DFT results

* LiH2I (Cmcm): hybrid DFT (HSE06) calculated energy band gap 6.08 eV